First-principles data

crystal, symmetry, case, method, nearest-neighbor Na-S distance (charge state 0) [Å], "Na off-site displacement, q = 0 [Å]", nearest-neighbor Na-S distance (charge state -1) [Å], "Na off-site displacement, q = -1 [Å]", nearest-neighbor Na-S distance (charge state -2) [Å], "Na off-site displacement, q = -2 [Å]"
2H-molybdenum(IV) sulfide, P63/mmc, Na_Mo, HSE, 2.54, 0.03, 2.55, 0.01, 2.54, 0.03